- β-CuCNS in P6₃mc, -1.5% uniaxial strain along [11-20]: mBEEF hole conductivity effective mass (directional harmonic mean) 0.953 mₑ
- AlScY₂O₆ in R3̄: PBE0 computed bandgap energy 6.94 eV
- Ag₄CuCo₃ in P3m1: rVV10 total magnetic moment per atom 0.62 Bohr magnetons per atom
- W₃NbS₄Se₄ in P6̄m2: TM computed bandgap energy 0.00 eV
- LaCuOSe in P4/nmm: r²SCAN min. optical phonon freq. at Γ (imag. as negative) 41.85 1/cm, relative permittivity εr (electronic contribution, averaged over directions) 7.141, static refractive index n(0) averaged over directions 2.672
- Pt₂TeSe₆ in P3̄1m: TM (remark: doubtful: it relaxed to a cell whose proportions differ from the given one's by over 8%) atomic volume 23.6 Å^3/atom
- GaYSe₃ in Pnma: MACE-MPA-0+D3(BJ) (machine-learned potential) atomic volume 22.5 Å^3/atom
- CuSiNS in R3m: r²SCAN 589 nm reflectivity 36.78 %, n at 589 nm 3.229, k at 589 nm 1.595, n at 193 nm 1.644, k at 193 nm 1.229
- Ni₂Co in C2/m: vdW-DF2 total magnetic moment per atom 0.92 Bohr magnetons per atom
- AuCl₃ in P2₁/c: r2SCAN+D3(BJ) conduction-band effective mass 1.99 mₑ
- Al₂SiSe in R3̄m: r²SCAN atomic volume 18.4 Å^3/atom
- CuFe₂Zr₃ in Cmmm: r²SCAN longest Cu bond length in the first coordination shell 3.216 Å
- β-InSe in P63/mmc, -2% uniaxial strain along [0001]: LDA E_strain 1.680 meV/atom, axial stress under uniaxial loading (tensile positive) -0.957 GPa
- Ca2GdIr in Cmcm: r²SCAN enthalpy of formation -0.39 eV atom⁻¹
- YPd in Pm-3m: r²SCAN (remark: doubtful: two programs disagree under PBEsol) density of states within about 0.2 eV of the Fermi energy 0.555 states/eV per atom, ⟨vF⟩ 7.865 10⁵ m/s, total energy with respect to the Cmcm structure 36.46 meV/atom
- Pb₃O₄ in Pbam: r2SCAN+rVV10 conduction-band effective mass 0.54 mₑ